Calculated properties

Calculations on YTiAu6 (P1, No. 1) (ordering with P1 symmetry, 67% of pairs unlike) with PET-OMat-S (machine-learned potential) yield a bulk elastic modulus of 117 GPa.
With MACE-MPA-0 (machine-learned potential), we obtain for Sc4AsTe4 (I4/m, No. 87) a bulk elastic modulus of 46 GPa.
Calculations on GaO (Imm2) with HSE06 yield a bulk elastic modulus of 88 GPa.
With MACE-MPA-0 (machine-learned potential), we obtain for Al2NiCu2 (I4/mmm) a bulk elastic modulus of 146 GPa.
Calculations on CoPt2Cu3 (Pmmm) with r2SCAN yield a bulk elastic modulus of 196 GPa.
With PET-MAD-S 1.6 (machine-learned potential), we obtain for InHgGaF6 (P312, No. 149) a bulk elastic modulus of 35 GPa.
Calculations on ordered HfS0.2Se1.8 (P3m1, No. 156) with rVV10 yield a bulk elastic modulus of 36 GPa.
With HSE06+D3(BJ), we obtain for Sr3Bi2S4Te2 (R-3m, No. 166) a bulk elastic modulus of 49 GPa.
Calculations on In3S4 (Cmmm, No. 65) (cell parameters taken from Sc3S4) with PET-MAD-S 1.6 (machine-learned potential) yield a bulk elastic modulus of 95 GPa.
With MACE-MPA-0 (machine-learned potential), we obtain for Sc2SnSb (Cmcm) a bulk elastic modulus of 67 GPa.
Calculations on UAl3 (Pm-3m) with SevenNet-0 (machine-learned potential) yield a bulk elastic modulus of 98 GPa.
Calculations on TiCoGa2 (Cmcm, No. 63) with PET-OMat-S (machine-learned potential) yield a bulk elastic modulus of 130 GPa.